Q: What does HSE06 give for triclinic CuTaVO6 in P1 (remark: not the ground state)?
A: The maximum atom-resolved spin moment is 0.745 μ_B.

Task: estimate the HSE06 result for the (010) surface of CuMnBiSe3 in P21/m (7.9 Å film) (remark: not the ground state).
Answer: maximum atom-resolved spin moment 4.540 μ_B

Q: What does r2SCAN+rVV10 give for Sr2MnGe2OS6 in P-421m (remark: not the ground state)?
A: The maximum atom-resolved spin moment is 4.335 μ_B.

Q: What does r²SCAN give for Ru substituting for Ag in AgBC4N4 in P-43m (1 in 4) (remark: doubtful)?
A: The maximum atom-resolved spin moment is 1.886 μ_B.

Q: What does HSE06 give for the (010) surface of V2TaNbO8 in Immm (9.8 Å film)?
A: The maximum atom-resolved spin moment is 1.957 μ_B.

Task: estimate the PBEsol+U result for cubic RbKNaCuF6 in F-43m.
Answer: maximum atom-resolved spin moment 1.157 μ_B

Q: What does BEEF-vdW give for hexagonal Gd3CuSnS7 in P63?
A: The maximum atom-resolved spin moment is 6.740 μ_B.

Task: estimate the r²SCAN result for Br_O (site 1 of 2) in scandium orthoaluminate perovskite in Pnma (1 in 24) (remark: doubtful: the cell, or its vacuum, may be too small for this result).
Answer: maximum atom-resolved spin moment 0.319 μ_B